First-principles data

r2SCAN on r2SCAN+rVV10 geometries run on bare a-InGaZnO4, surface O atom (bonded to H, Ga and In; 0.1 Å below the adsorbate-free surface's top heavy atom) beside reacted HF (split into F (on In and Zn) and H (on O)), coverage = 0.86/nm2 (remark: one small patch, and a learned potential made the glass; other products may be lower) finished: initial-state Bader charge of O (no core hole) = -1.27 e, QTAIM charge of O in the presence of the core hole, including the hole's charge = -0.78 e
DFT-PBEsol run on amorphous SiO2 surface carrying 4.1 × 10¹⁴ OH/cm², band of the O-H stretch of hydrogen-bonded OH bonded to Si (the lower in wavenumber of 2 such; one mode per cell) at the reacting site before the step O-H* + SiMe3(NMe2) → O-SiMe2(NMe2)* + CH4, lateral cell size 1.5 nm² (remark: not checked against measurements; one small patch, and a learned potential made the glass) finished: surface-normal component of the infrared intensity per cell = 0.1 km/mol